Calculated properties

r2SCAN ΔSCF run on amorphous InGaZnO4 of low density (4.75 g/cm³), Ga atom (neighbours O at 1.82, 1.83 and 1.89 Å; H at 1.59 Å; nearest metal In at 3.19 Å; 1.59 Å from the defect) at an O vacancy holding one H (charge +1; as H on metal; the missing O was bonded to 2 In and 1 Ga; nearest metals Ga at 1.8 Å, In at 2.3 Å, In at 2.4 Å, Ga at 3.3 Å and Zn at 3.4 Å) (remark: not checked against measurements; a learned potential made the glass; without the cell's charged background, about 0.2 eV higher per unit of positive charge) finished: Ga 2p core-level shift (CLS) from the mean Ga binding energy in the pristine film = 0.14 eV